First-principles data

HISS predicts that a pair made of a vacant carbon site and boron substituting for carbon in 4H-silicon carbide (on the quasi-cubic site of C and the quasi-cubic site of C, net spin 1 μB at charge 0 and 0 μB at charge -1) has a ΔQ in the one-dimensional configuration coordinate diagram (0/-1) of 1.95 amu^½ Å and a ΔR_max between charge states 0 and -1 of 0.17 Å.
HSE06 gives interstitial O near the SiO₂/Si₀.₅Ge₀.₅(001) interface, with the Si₀.₅Ge₀.₅ strained to Si (0.9 Å into the Si0.5Ge0.5 from interface 2, bonded to 2 Si at charge 0, bonded to 2 Si at charge -2) (remark: one site in one model; one charge is only metastable; the defect moves or rebonds away from this site; its depth differs with its charge; this method missed its lab check; includes rebonding) a ΔQ = (Σ mi ΔR_i²)^½ between charge states 0 and -2 of 20.4 amu^½ Å.
HSE06 gives N-on-O substitution close to the Al₂O₃/Al₀.₂₅Ga₀.₇₅N(0001) heterointerface (4.7 Å into the amorphous Al2O3 from interface 1, the Ga face, (0001), of Al0.25Ga0.75N against Al2O3, at a site bonded to 3 Al) (remark: one site in one model; includes a wider rearrangement of the stack; this method missed its lab check; includes rebonding) a ΔQ = (Σ mi ΔR_i²)^½ between charge states +2 and 0 of 11.8 amu^½ Å.
DD-r2SCAN predicts that Mo on Al's site in wurtzite AlN [P63mc] (net spin 1 μB at charge +2 and 2 μB at charge +1) has a ΔQ in the one-dimensional configuration coordinate diagram (+2/+1) of 1.05 amu^½ Å and a ΔR_max between charge states +2 and +1 of 0.09 Å.
r²SCAN predicts that a pair made of a vacant oxygen site and yttrium substituting for zirconium in HZO [Pc] (on the O site with 1 Hf + 2 Zr neighbours at a mean 2.11 Å, net spin 0 μB at charge -1 and 1 μB at charge -2, in a metastable form at charge -1) (remark: one charge is never the lowest (negative U); the pair isn't bound at some charges) has a ΔQ in the one-dimensional configuration coordinate diagram (-1/-2) of 2.17 amu^½ Å and a ΔR_max between charge states -1 and -2 of 0.12 Å.
HISS predicts that a pair made of a vacant gallium site and zinc substituting for gallium in wurtzite gallium nitride (net spin 3 μB at charge -1 and 2 μB at charge -2) (remark: the spin is unsure; the pair isn't bound at some charges) has a ΔQ in the one-dimensional configuration coordinate diagram (-1/-2) of 1.83 amu^½ Å and a ΔR_max between charge states -1 and -2 of 0.12 Å.
r²SCAN gives a pair made of a substitutional nitrogen atom and a substitutional aluminum atom in diamond cubic silicon (net spin 0 μB at charge 0 and 1 μB at charge -1) a ΔQ in the one-dimensional configuration coordinate diagram (0/-1) of 4.45 amu^½ Å and a ΔR_max between charge states 0 and -1 of 0.57 Å.
DD-r2SCAN gives a pair made of a vacant indium site and molybdenum substituting for indium in bixbyite indium(III) oxide (on the In site with 6 O neighbours at a mean 2.19 Å and the In site with 6 O neighbours at a mean 2.19 Å, net spin 0 μB at charge +2 and 1 μB at charge +1, in a metastable form at charge +1) (remark: one charge is never the lowest (negative U)) a ΔQ in the one-dimensional configuration coordinate diagram (+2/+1) of 2.69 amu^½ Å and a ΔR_max between charge states +2 and +1 of 0.31 Å.